First-principles data

Ti3CuC2 in P-3m1 was studied in DFT (r2SCAN), where its net magnetic moment equals 0.00 μB/atom.
Within r2SCAN+rVV10, KPH2S4 in P21 is found to have a formation energy of -0.53 eV/atom.
Within r2SCAN+rVV10, from the Fermi surface, Cu2AgAu7AlO2 in #160 is found to have a mean plasma frequency of 6.43 eV.
Within hybrid DFT (HSE06), Y3Sb5O12 in #217 is found to have a computed least direct gap of 4.21 eV.